Crystal	Case	Theory	Remark	Base-10 logarithm of the equilibrium constant at 25 °C	ΔG°_rxn(25 °C) [kJ mol⁻¹]
formation of [WO₃(C₂H₄NO₂)₂]²⁻ from [WO₃(C₂H₄NO₂)(OH)]²⁻ and C₂H₅NO₂ in aqueous solution with release of H₂O	ligand, in any protonation state: glycinate	ωB97M-V/SMD//B3LYP-D4 with no outer waters	not checked against measurements, and ωB97M-V/SMD's mean absolute error on binding constants is 9.3 log units	3.2	-18.3